First-principles data

monoclinic ZrO2, vacancy-Sc pair (VO–ScZr), charge +2, spin 1/2, on the O site with 3 Zr at a mean 2.09 Å, about C1 symmetry, nucleus: Zr with 6 O at 2.03 to 2.26 Å, 3.61 Å from the atom with the most spin by r2SCAN on HSE06 geometries (remark: the isotropic part lacks core polarization; in a test radical the isotropic part was over 25% off the all-electron value) -> Zr-91 spin-dipolar hyperfine constant A_dip (A∥ = A_iso + 2A_dip) -0.34 MHz
HfZrO4 (space group Pc), substitutional Sb on the Hf site (SbHf), polar orthorhombic phase, Hf and Zr in alternate (001) planes, charge 0, spin 1/2, about C1 symmetry, nucleus: Zr with 7 O at 2.05 to 2.31 Å, 3.6 Å from the atom with the most spin by r2SCAN on HSE06 geometries (remark: this charge is never the stable one; the isotropic part lacks core polarization; in a test radical the isotropic part was over 25% off the all-electron value) -> Zr-91 spin-dipolar hyperfine constant A_dip (A∥ = A_iso + 2A_dip) -0.27 MHz